compound  space group  system  method  remark  conduction-band effective mass [m_e]
SrMn2O4  C2/c, no. 15  +1.5% uniaxial deformation along [100], cell otherwise fixed  PBE  doubtful  1.38
W3MoS8  P-6m2, no. 187  1.5 GPa  PBE+D3(BJ)  -  0.52